Calculated properties

- β-silicon nitride, Mg incorporated on the Si sublattice next to a N vacancy, at the N site with 3 Si neighbors (average distance 1.73 Å), spin moment 1 μB in the 0 charge state and 0 μB in the -1 charge state: HSE06 (remark: one charge is never the lowest (negative U)) ΔQ (0/-1) 2.84 amu^½ Å, largest atomic displacement between the 0 and -1 charge states 0.35 Å
- gas-phase reaction [CdF2]2 → 2 CdF2: a collision-limit estimate on r2SCAN-D4//PBE0-D3(BJ) (remark: not checked against measurements) log10 of an upper bound on the high-pressure rate constant in s⁻¹ at 200 °C 1.3, log10 of an upper bound on the high-pressure rate constant in s⁻¹ at 300 °C 3.9, log10 of an upper bound on the high-pressure rate constant in s⁻¹ at 400 °C 5.8
- gaseous MoCl2, name: molybdenum dichloride: ωB97X-D3(BJ) mode 1 harmonic frequency (3 modes sorted low to high) 74 cm-1, mode 2 harmonic frequency (3 modes sorted low to high) 383 cm-1, mode 3 harmonic frequency (3 modes sorted low to high) 429 cm-1
- F atom elimination upon electron attachment to isolated CHF2CF2CH2F yielding CHF2CF2CH2⁻ as fragments held weakly together, parent molecule: 1,1,2,2,3-pentafluoropropane: CCSD(T)//ωB97X-D3(BJ) (remark: not checked against measurements) thermodynamic threshold energy at 0 K 2.54 eV
- gaseous CoCl2Br, name: bromodichlorocobalt: CCSD(T)//ωB97X-D3(BJ) (remark: not checked against measurements) vertical IP 10.95 eV, AIE (cation rearranges) 10.36 eV, electron affinity (adiabatic) 4.41 eV
- MoO3(010) (α phase, bare surface), ligand transfer O* + Hhfac → O-H* + hfac*, which hands hfac to a top Mo atom (originally bonded to 6 O), simulation cell with a 1.29 nm² cross-section parallel to the surface: r2SCAN+rVV10 (remark: not checked against measurements; a surface atom is also pulled from its site; the slab may be too thin) energy of the product relative to the separated reactants 0.38 eV
- wurtzite AlN doped with 8.33% In on the cation sites, with the dopants aligned in continuous columns along the c axis, single-domain configuration, supercell of Al44In4N48, σij = 0 for all components: r2SCAN+rVV10 clamped-ion piezoelectric stress constant e33 -0.47 C m⁻², internal-strain term of e33 1.91 C m⁻², clamped-ion elastic constant C33 464 GPa
- the aqueous cleavage of the Si-N bond of Si(CH3)(OH)2-NHSiH3 (a cluster model of SiCN) by HF2⁻, 3 further explicit waters, etchant at 1 mol/L, associative path: ωB97M-V/C-PCM//B3LYP-D4 (remark: this method missed its lab check; in ωB97M-V/SMD it lies below a neighboring minimum, so is no barrier from that side) ΔG‡(TS2) with respect to the separated reactants for Si–N bond scission at 25 °C 16.3 kJ mol⁻¹
- amorphous-phase Ga2O3, O atom (bonded to 3 Ga; 3.69 Å from the defect) at an O vacancy (charge 0; the missing O was bonded to 3 Ga; nearest metals Ga at 1.6 Å, Ga at 1.6 Å, Ga at 3.0 Å, Ga at 3.1 Å and Ga at 3.8 Å): r2SCAN (remark: not checked against measurements; a learned potential made the glass; with the core hole its sign may differ) O 1s XPS binding energy shift (initial-state approximation) referenced to the mean of all O sites in the defect-free film -0.29 eV, initial-state O 1s core-level binding energy shift relative to the same atom in the defect-free structure -0.09 eV
- a single Cu adatom at a close-packed step, with Zn in every second site of its edge, of Cu(100): transition-state theory on RPBE with r2SCAN+rVV10's prefactor (remark: the same calculation in r2SCAN+rVV10 missed its lab check on barriers; the added element's arrangement is assumed; the prefactor is assumed, and may be tenfold off) exchange-mediated step-descent rate per path, 25 °C 7.2e+06 s⁻¹, exchange-mediated step-descent rate per path, 100 °C 1e+08 s⁻¹, exchange-mediated step-descent rate per path, 250 °C 2e+09 s⁻¹, exchange-mediated step-descent rate per path, 400 °C 1.1e+10 s⁻¹
- Al0.67Sc0.33N:B (8.33 cat%), layered hexagonal structure with the layers fixed flat, epitaxially strained to the (0001) plane of the wurtzite phase at +2% biaxial strain, single Al28Sc16B4N48 SQS: HSE06 on r2SCAN+rVV10 geometries (remark: this method missed its lab check) computed electronic band gap (counting any defect levels) 2.60 eV
- Ru_2 adsorbed on F-covered α-cristobalite SiO2(101) (4.9 F/nm²), lowest total energy among the structures sampled, no cluster-surface reaction: HSE06+D3(BJ)//r2SCAN+rVV10 (remark: the same calculation in r2SCAN+rVV10 missed its lab check; rests on an intact structure that is metastable against reacting with the surface) cluster binding energy per atom vs. separated adatoms on the surface (positive = bound) 0.97 eV, detachment energy of one atom to an isolated adatom 1.93 eV, cohesive energy per atom of the adsorbed cluster, including its bonding to the surface, vs. free atoms (positive = bound) 1.25 eV
- HfO2:Sr (Pca2₁, 3.12% cation-site substitution, 1.56% of O sites vacant for charge balance), (111) film, +1% biaxial strain, Hf31SrO63 SQS cell, homogeneous polarization switching with polar and spacer layers interchanged: r2SCAN (remark: not checked against measurements; another path to the same state is lower) switching barrier Eb 59.6 meV per formula unit
- 4H-silicon carbide, Bi incorporated on the Si sublattice, site 2b, first coordination shell 4 × C, average site–C distance 1.89 Å: r2SCAN unpaired-spin count for q = 0 1
- AlH2⁻ + H2O⁺ ion-pair channel of gas-phase AlH2(OH2) under electron impact: r2SCAN-D4//ωB97X-D3(BJ) (remark: not checked against measurements) thermodynamic threshold energy at 0 K 12.09 eV
- polar orthorhombic (Pca21) ZrO2 with Sc on 12.5% of the cation sites and Ta on 12.5% of the cation sites, σ = 0, Zr24Sc4Ta4O64 SQS (one configuration), monodomain, direction 1 = longest axis, direction 3 = +P defined from the fluorite structure: LDA (remark: not checked against measurements) elastic modulus C44 86 GPa, elastic modulus C55 92 GPa, elastic modulus C66 130 GPa
- Cl-substituted SnO2 (P42/mnm, O-site dopant fraction x = 2.08%, N_Cl = 1.1×10²¹ cm⁻³), periodic neutral dopants on C2v sites, pristine r2SCAN cell, no SOC: HSE06 on r2SCAN geometries (remark: not checked against measurements; another form is close in energy, and other methods may prefer it) band velocity renormalization v/v_undoped at the Fermi surface (corrected for Brillouin-zone folding) 1.02, fraction of spectral weight remaining in the unfolded band at the Fermi surface (FS) 97 %, Cl contribution to the band at the Fermi level 1.4 %, Fermi-surface band character from the original atom on the dopant site, before substitution 0.9 %
- LaPdCd in No. 189, at the r2SCAN equilibrium geometry: r2SCAN + Boltzmann transport with a constant relaxation time (remark: this method missed its lab check on Hall coefficients for a constant mean free path) ordinary Hall coefficient for B ∥ a and ωcτ ≪ 1 at 295 K (RH < 0 for electrons) -3.83 ×10⁻¹⁰ m³/C, 295 K low-field ordinary Hall coefficient (B along c, electrons negative, holes positive) -1.68 ×10⁻¹⁰ m³/C, directionally averaged low-field Hall coefficient R0 at T = 295 K -3.11 ×10⁻¹⁰ m³/C
- monoclinic zirconia, interstitial F atom next to an interstitial H atom, charge -1, spin 1/2, about C1 symmetry, nucleus: Zr with 7 O at 2.06 to 2.28 Å, 3.34 Å from the atom with the most spin: PBEsol on HSE06 geometries (remark: not checked against measurements; this charge is never the stable one) ⁹¹Zr quadrupole coupling constant CQ -20.3 MHz
- isolated system of one neutral beryllium atom and one neutral cobalt atom, lowest electronic state found, unrestricted calculation: scalar-relativistic r2SCAN number of excess majority-spin electrons at a distance of 1.4 Å 1
- aqueous conversion of [WF6(H2O)] (capped trigonal prismatic, singlet) to [WF6] (octahedral, singlet), reaction balanced with liquid water: r2SCAN-D4/SMD//B3LYP-D4 with no outer waters (remark: not checked against measurements) ΔG⦵ at 25 °C -3.5 kJ mol⁻¹
- rupture of the Si–N bond of SiH2(NH2)–NHSiH3 (a model compound for polysilazane or hydrogen-rich nitride) by the combined action of HF and H3O⁺ in aqueous media, 3 additional explicit water molecules, 1 M preassociated etchant, associative pathway: ωB97M-V/C-PCM//B3LYP-D4 (remark: this method missed its lab check; in ωB97M-V/SMD it lies below a neighboring minimum, so is no barrier from that side) Gibbs free energy of the fourth transition state (H transfer) relative to the separated reactants at 25 °C -79.2 kJ mol⁻¹
- Al (aluminum) in No. 225, Ru–Ru solute pair (both atoms on Al lattice sites), supercell size: 108 sites: r2SCAN (remark: not checked against measurements; the interaction reaches far, so further shells and periodic images may matter; may not be converged with the k-mesh; only an order of magnitude, with no vibrational entropy) log₁₀ K_pair at 100 °C (dilute-limit equilibrium ratio of pair concentration to the product of isolated-solute concentrations, all per host atom) 2.3, log₁₀ K_pair at 400 °C (dilute-limit equilibrium ratio of pair concentration to the product of isolated-solute concentrations, all per host atom) 1.9
- reaction Al(CH3CH(CH2)CH3)3Cl* + Ti(CH3)Cl2* → Al(CH3CH(CH2)CH3)2Cl* + Ti(CH3CH(CH2)CH3)(CH3)Cl2* on Al-terminated γ-TiAl(110): harmonic transition-state theory on rev-vdW-DF2 (remark: this method missed its lab check on barriers) log10 of the forward rate constant in s⁻¹ at 200 °C, per site at unit coverages 2.5, log10 of the forward rate constant in s⁻¹ at 300 °C, per site at unit coverages 4.2, log10 of the forward rate constant in s⁻¹ at 400 °C, per site at unit coverages 5.3, log10(k_rev/s⁻¹) at 300 °C, per site at unit coverages -0.1
- bare, unpassivated amorphous InGaZnO4, surface Zn atom (bonded to 3 O, and to Cl of the adsorbate; 1.6 Å below the adsorbate-free surface's top heavy atom) beside intact adsorbed TaCl5, adsorbate coverage of 0.86 per nm²: PBEsol ΔSCF on r2SCAN+rVV10 geometries (remark: its lab check passed, but had no case like this; one small patch, and a learned potential made the glass; partly dissociated, with a bond stretched by over 18%; a bond of the surface opens) Zn 2p3/2 binding energy shift relative to the substrate peak 0.23 eV
- a 3-atom Rh cluster on TiN(111), with a full layer of O in the places of the next N, unreacted with the surface: RPBE (remark: the same calculation in r2SCAN+rVV10 missed its lab check; rests on an intact structure that is metastable against reacting with the surface; an idealized termination) energy of the heaped or upright form less the flat-lying form -0.07 eV
- wurtzite GaN with Lu on 8.33% of the cation sites, (0001) film at 0% biaxial strain, one quasi-random Ga44Lu4N48 cell, lowest unconstrained path found for polarization reversal in 48 formula units: r2SCAN (remark: not checked against measurements) switching barrier Eb 101.4 meV per formula unit
- surface reaction Si2H6(ads) + F(ads) → SiH3SiH2(ads) + HF(ads) on Mo(110) bearing 10.7 preadsorbed F per nm², 1.12 nm² of surface per periodic cell: r2SCAN+rVV10//rev-vdW-DF2 (remark: not checked against measurements; the layer rearranges into a higher form than its reference, and a lower one may exist; an adsorbed state may be short-lived; it may split as it lands; the layer has a lower arrangement that the search missed) reaction energy E_rxn, non-interacting separate adsorbates -0.85 eV
- loss of H⁻ from the loosely bound CHClI2⁻ complex to give CClI2 in the gas phase: ωB97M-V//ωB97X-D3(BJ) (remark: not checked against measurements) fragmentation energy at 0 K 4.65 eV
- bare Si0.5Ge0.5(100) in the p(2×2) buckled-dimer reconstruction, surface Si atom (bonded to 2 Si and Ge, and to O of the adsorbate; 0.7 Å below the adsorbate-free surface's top heavy atom) beside intact adsorbed MeOH, adsorbate coverage of 0.82 per nm²: r2SCAN+rVV10 (remark: one random arrangement of the alloy) Si–Si bond length 2.36 Å, bonded Si–Ge distance 2.49 Å, surface–adsorbate Si–O bond length 1.91 Å
- the gas-phase ion-pair formation e⁻ + GeMe(OH) → GeMe⁺ + OH⁻ + e⁻: r2SCAN-D4//ωB97X-D3(BJ) (remark: not checked against measurements) thermodynamic threshold energy at 0 K 9.84 eV
- CH2C(CH2)CHO adsorbed on the Ru(10-11) surface: rev-vdW-DF2 q_ads (Bader) -0.91 e, work function change upon adsorption at one adsorbate per 0.93 nm² -0.58 eV, highest harmonic vibrational frequency of the adsorbate 3056 cm-1